First-principles data

[PBE] In2GaP2Sb in P3m1 (remark: doubtful: it includes the strain energy of another functional's geometry): formation enthalpy = -0.19 eV per atom
[optB88-vdW] MgAgZnSi in F-43m (remark: doubtful: it includes the strain energy of another functional's geometry): formation enthalpy = 0.18 eV per atom
[MACE-MPA-0 (machine-learned potential)] Zr2SSe3 in P-3m1, P-3m1 order with 12% unlike pairs (remark: doubtful: it includes the strain energy of another functional's geometry): formation enthalpy = -1.35 eV per atom
[WC] Sr2TiMnO6 in P4/mmm (remark: not the ground state; doubtful: it includes the strain energy of another functional's geometry): formation enthalpy = -3.04 eV per atom
[r2SCAN] La2CoIn8 in P4/mmm: formation enthalpy = -0.43 eV per atom
[rSCAN] RuRhCo2 in P3m1 (remark: doubtful: it includes the strain energy of another functional's geometry): formation enthalpy = 0.10 eV per atom
[PBE] Li2SnO3 in C2/c: formation enthalpy = -1.86 eV per atom
[PBE] CuGe2SnO5 in P3m1 (remark: doubtful: it includes the strain energy of another functional's geometry): formation enthalpy = -0.92 eV per atom